gaseous InBr3(CO)⁺ (doublet, cation of: tribromo(carbonyl)indium) was studied in ωB97X-D3(BJ), where its highest Hirshfeld spin population on one Br atom equals 0.50 and its Hirshfeld spin population on the carbonyl ligand equals 0.00. Ge–Si bond cleavage in Ge(GeH3)2(OH)-SiH3 (a cluster model of SiGe) by OH⁻ in aqueous solution (3 additional explicit water molecules, 1 M etchant, associative mechanism) was studied in ωB97M-V/SMD//B3LYP-D4 (remark: this method missed its lab check; ωB97M-V's barriers for Ge and SiGe are far above those from measured etch rates), where its gas-phase electronic part of the Gibbs energy barrier at 25 °C equals -34.2 kJ/mol, its continuum solvation part of the Gibbs energy barrier at 25 °C equals 71.5 kJ/mol, its zero-point part of the Gibbs energy barrier at 25 °C equals -3.0 kJ/mol, its thermal enthalpy part of the Gibbs energy barrier at 25 °C equals -0.7 kJ/mol and its entropic (-TΔS) part of the Gibbs energy barrier at 25 °C equals 54.4 kJ/mol. Bi on Hf's site in HfZrO4 (P-1) (an ordered alloy) was studied in r2SCAN, where its Bader charge of the Bi atom (defect charge +1) equals 2.65 e and its Bader charge of the Bi atom (defect charge -1) equals 2.04 e. the dissociation of adsorbed SiH3I into adsorbed SiH3 and I on the Si-terminated (111) surface of C54-phase TiSi2 with 15.4 preadsorbed Si atoms per nm² (surface cell area 1.36 nm²) was studied in rev-vdW-DF2 (remark: the surface itself rearranges; the layer is metastable), where its Si-I distance in the transition state (breaking bond) equals 2.68 Å, its magnitude of the transition state's imaginary frequency (rigid slab) equals 134 cm-1, its net Bader charge on the adsorbate in the transition state equals -0.01 e and its zero-point correction to the forward barrier equals -0.03 eV. Within ωB97X-D3(BJ), gaseous TaF5(SMe2)⁺ (doublet, in loosely held pieces, cation of: (dimethyl sulfide)pentafluorotantalum) is found to have a shortest Ta-F distance of 1.840 Å and a Ta-S distance of 4.531 Å. An O atom (bonded to 2 In and 1 Ga at 1.84 to 2.20 Å) in amorphous oxide with a metal composition of In:Ga:Zn = 2:1:2 (pristine, quenched model 3) was studied in HSE06 on r2SCAN geometries (remark: such values missed their lab check; a learned potential made the glass), where its quadrupole coupling C_Q of ¹⁷O equals 5.93 MHz. Within r2SCAN+rVV10, (1-ethyl-1,4-cyclohexadiene)(ethylbenzene)ruthenium adsorbed on a full inhibitor layer of butanethiol (bound by BuSH → C4H9S* + ½ H2; 5.7 per nm²) on clean ruthenium (0001) surface (1.57 nm² supercell) (remark: not checked against measurements) is found to have a molecular adsorption energy (negative if bound) of -0.57 eV. perovskite-structured BaZrO3 ((001) film at +3% biaxial strain, space group Ima2, pseudocubic axes a ≤ b) was studied in PBEsol (remark: the same calculation in r2SCAN+rVV10 missed its lab check; functionals disagree on how polar it is; the cell is polar, so this may be a frozen ferroelectric's response; r2SCAN+rVV10 missed a lab check of how strain shifts anatase's soft mode), where its soft-mode frequency along a equals 31 cm-1, its soft-mode frequency along b equals 31 cm-1, its soft-mode frequency along c equals 83 cm-1, its soft-mode share of the ionic permittivity along a equals 0.14, its soft-mode share of the ionic permittivity along b equals 0.14 and its soft-mode share of the ionic permittivity along c equals 0.12. Within r2SCAN + spin-orbit coupling, LiPdIn2 (Fm-3m) (after r2SCAN structural relaxation) is found to have a ballistic conductance per area (across the (001) plane) of 0.594 ×10¹⁵ S/m², a ballistic conductance per area (across the (110) plane) of 0.604 ×10¹⁵ S/m² and a ballistic conductance per area (across the (111) plane) of 0.631 ×10¹⁵ S/m². Within HSE06, oxygen replacing carbon (OC) in 3C-silicon carbide (F-43m) (3C polytype, charge +1, spin 1/2, about Td symmetry, nucleus: O with 4 Si at 1.99 to 2.02 Å, part of the defect, 1.99 Å from the atom with the most spin) (remark: the cell is far too small for this state) is found to have a principal ¹⁷O hyperfine value (smallest in size) of -117 MHz, a principal ¹⁷O hyperfine value (middle in size) of -117 MHz, a principal ¹⁷O hyperfine value (largest in size) of -117 MHz and a core-polarization part of the isotropic ¹⁷O hyperfine coupling of -3.27 MHz. gaseous TiH2F2⁺ (doublet, rearranged, cation of: difluorodihydridotitanium) was studied in ωB97X-D3(BJ), where its shortest Ti-H distance equals 2.092 Å and its shortest Ti-F distance equals 1.726 Å. (1-ethyl-1,4-cyclohexadiene)(ethylbenzene)ruthenium adsorbed on model SiOCH: methylated a-SiO2, 2.8 Si-CH3 nm⁻², 1.4 OH nm⁻² (1.45 nm² supercell) was studied in transition-state theory on ωB97M-V//r2SCAN+rVV10 (remark: not checked against measurements; one patch of a glass that a learned potential made; the slab may have a lower form), where its Arrhenius activation energy of molecular desorption (250 °C) equals 0.90 eV, its log10 of the rate constant of molecular desorption in s⁻¹ (150 °C) equals 7.6, its log10 of the rate constant of molecular desorption in s⁻¹ (250 °C) equals 9.7, its log10 of the rate constant of molecular desorption in s⁻¹ (350 °C) equals 11.1 and its log10 of the rate constant of molecular desorption in s⁻¹ (450 °C) equals 12.0. Within r2SCAN+rVV10//rev-vdW-DF2, WCl5* → WCl4* + Cl* on Si-terminated tetragonal WSi2(112) with 14.5 preadsorbed Si atoms/nm² (surface cell area 1.24 nm²) (remark: the same calculation in rev-vdW-DF2 missed its lab check on clean surfaces' barriers; the surface itself rearranges; an adsorbed state may be short-lived; the search may have missed a lower arrangement of the layer) is found to have a reverse activation barrier from the separately adsorbed products of 1.00 eV. Within harmonic transition-state theory on r2SCAN+rVV10//rev-vdW-DF2, the reaction Al(C2H5)2* + TiCpCl3* → Al(C2H5)2Cl* + TiCpCl2* on Al-terminated γ-TiAl(110) (remark: the same calculation in rev-vdW-DF2 missed its lab check on barriers; the energy of spin polarization is rev-vdW-DF2's; the program warned about an electronic state; only an estimate, as no saddle converged; the slab's lower magnetic state isn't used; a reactant or product has no intact minimum) is found to have a log10 of the backward rate constant in s⁻¹ (300 °C, per site at unit coverages) of -1.6. a 5-layer stack of BN in Ab Ca Ab Bc Ca stacking (sites labeled bottom to top, uppercase for anions and lowercase for cations) was studied in rev-vdW-DF2 (remark: not checked against measurements), where its lattice constant (fixed at the lone layer's) equals 2.509 Å, its interlayer binding energy (per interface) equals 21.32 meV/Å², its electrostatic potential step (vacuum above minus below) equals 283.0 mV and its out-of-plane 2D polarization (positive upward) equals 2.506 pC/m. Al on Si's site next to interstitial Co in diamond cubic Si (Fd-3m) (charge 0, spin 1, about C3v symmetry, nucleus: Si with 4 Si at 2.34 to 2.39 Å and 1 Co at 2.47 Å, 2.47 Å from the atom with the most spin, mean of 3 alike) was studied in PBEsol on HSE06 geometries, where its net spin on the atom (in its Voronoi cell) equals 0.023 electrons. An In atom (bonded to 5 O; 2.89 Å from the defect) at interstitial H (charge +1; as a hydroxyl; nearest metals In at 2.6 Å, In at 2.8 Å, Ga at 2.8 Å, In at 2.9 Å and Ga at 3.1 Å) in amorphous oxide with a metal composition of In:Ga:Zn = 2:1:1 was studied in HSE06 on r2SCAN geometries (remark: such values missed their lab check, which had only other elements; a learned potential made the glass), where its quadrupole coupling C_Q of ¹¹⁵In equals 63 MHz. a 5-atom Co cluster on θ-TaN(0001) terminated by one monolayer of NH in the next N positions (lowest-energy isomer identified, without surface reaction) was studied in PBEsol (remark: the same calculation in r2SCAN+rVV10 missed its lab check; rests on an intact structure that is metastable against reacting with the surface; an idealized termination), where its binding energy per atom against isolated adatoms (positive if bound) equals 0.20 eV, its energy to detach one atom as an isolated adatom equals -0.32 eV, its energy per atom relative to the bulk metal equals 2.01 eV, its binding energy per atom against free atoms (positive if bound) equals 3.81 eV and its energy to split into adsorbed clusters of 3 and 2 atoms equals -0.12 eV. Be replacing Al at the 180° (10-10) DW in wurtzite-phase AlN (IDB* zigzag wall, q = -1, 93 Å² of wall per defect, wall kept planar as it moves) was studied in r2SCAN+rVV10 (remark: not checked against measurements), where its barrier for the same area of wall without the defect equals 3.109 eV. Within DD-RSH-CAM, interstitial W in monoclinic ZrO2 (P21/c) (remark: a lower state may be missing; spin-orbit coupling matters here, and is left out; less sure for a partly filled d or f shell; this method missed its lab check) is found to have a transition level above valence band (+1/0) of 5.02 eV and a transition level below conduction band (+1/0) of 1.27 eV. Within harmonic transition-state theory on rev-vdW-DF2, the dissociation step *Pt(CH3)3 → *Pt(CH3)2 + *CH3 on the (111) facet of Pt (remark: this method missed its lab check on barriers) is found to have a log10 of the forward rate constant in s⁻¹ (200 °C) of 6.1, a log10 of the forward rate constant in s⁻¹ (300 °C) of 7.2, a log10 of the forward rate constant in s⁻¹ (400 °C) of 8.0 and a log10 of the backward rate constant in s⁻¹ (300 °C, per site at unit coverages) of 4.1. Within r2SCAN, an O atom (bonded to 2 Ga and 2 Zn; 3.82 Å from the defect) at interstitial H (charge -1; as H on metal; nearest metals Zn at 1.7 Å, Zn at 1.7 Å, Zn at 2.4 Å, Zn at 3.1 Å and In at 3.1 Å) in amorphous In-Ga-Zn oxide (In:Ga:Zn = 1:3:2) (remark: such values missed their lab check; a learned potential made the glass; usually not the lowest form at this charge; the sign means little, as η is near 1) is found to have a quadrupole coupling C_Q of ¹⁷O of -2.22 MHz and a field-gradient asymmetry η of 0.96. Within PBEsol, Mn at the Σ5 (310)[001] symmetric tilt grain boundary in fcc Rh (substituting for Rh, 4.38 solute atoms per nm²) (remark: the solute changed the boundary's structure) is found to have a magnetic moment of the Mn solute of 3.72 μB. gaseous GeMe(NH2)2 (name: diamido(methyl)germanium) was studied in ωB97M-V//ωB97X-D3(BJ), where its Ge 4p share of the orbital emptied by vertical ionization equals 37 %, its N 2p share of the orbital emptied by vertical ionization equals 29 %, its Ge 4s share of the orbital emptied by vertical ionization equals 17 %, its C 2p share of the orbital emptied by vertical ionization equals 7 %, its share of the orbital emptied by vertical ionization that lies outside the free atoms' occupied shells equals 5 % and its root-mean-square radius of the orbital emptied by vertical ionization equals 1.9 Å. A Ga atom (bonded to 4 O at 1.83 to 1.85 Å) in InGaZnO4 (amorphous, low density, 4.75 g/cm³) (pristine, quenched model 2) was studied in LAK on r2SCAN geometries (remark: such values missed their lab check; a learned potential made the glass), where its quadrupole coupling C_Q of ⁷¹Ga equals -11.2 MHz. Within r2SCAN, an extra Na atom in amorphous Cu50Ta50 (relaxed from the largest voids, mean over sites) (remark: not checked against measurements; a learned potential made the glass) is found to have a solution energy (against bulk Na) of 2.41 eV. the SiF* ⟶ F* + Si* dissociation on the Si-terminated (110) facet of Mo5Si3 was studied in rev-vdW-DF2 (remark: not checked against measurements), where its reaction energy (each species adsorbed separately) equals 0.50 eV. CNH2(a) → NH2(a) + C(a), Al3Sc(111), Al/Sc termination was studied in r2SCAN+rVV10//rev-vdW-DF2 (remark: the same calculation in rev-vdW-DF2 missed its lab check), where its activation barrier from the adsorbed reactant equals 1.23 eV. Within CCSD(T)//ωB97X-D3(BJ), the gas-phase dissociative ionization e⁻ + Si(iBu)F2 → SiF2 + iBu⁺ (rearranged) + 2 e⁻ (remark: not checked against measurements) is found to have a thermochemical threshold energy at 0 K of 8.21 eV. InGaZnO4:Al (R3m) at a doping concentration of 4.9×10²⁰ cm⁻³ (4% of In replaced) (Ga/Zn layer-ordered crystal, periodic neutral dopants, pristine r2SCAN cell, no SOC) was studied in r2SCAN (remark: the same calculation in HSE06 missed its lab check), where its calculated change in the band gap on doping (between the host-like band edges) equals 0.004 eV. sphalerite-structure AlN:In (8.33 at.% of cations) (fully relaxed, single Al44In4N48 SQS) was studied in PBEsol (remark: not checked against measurements), where its energy relative to the wurtzite phase equals 24.3 meV per formula unit. Within r2SCAN+rVV10, CF3C2H4SH adsorbed on OH-terminated amorphous Al2O3 (7.2 OH nm⁻²) (1.11 nm² supercell) (remark: not checked against measurements; one patch of a glass that a learned potential made; the slab has a lower form) is found to have a molecular adsorption energy (negative if bound) of -0.99 eV.